DFT results

Calculations on an H atom (neighbours Ga at 1.56 Å (which has 3 O), Zn at 2.23 Å (4 O); nearest O at 2.52 and 2.56 Å) at an O vacancy holding one H (charge +1; as H on metal; the missing O was bonded to 1 Ga and 2 Zn; nearest metals Ga at 1.5 Å, Zn at 2.0 Å, Zn at 2.6 Å, Ga at 2.9 Å and Ga at 2.9 Å) in InGaZnO₄ (amorphous, quench rate = 3 K/ps) with HSE06 on r²SCAN geometries (remark: such values missed their lab check, which had only other elements; a learned potential made the glass; includes a lasting rearrangement of the glass) yield a ²H QCC (C_Q) of 0.071 MHz and an electric field gradient asymmetry parameter of 0.16.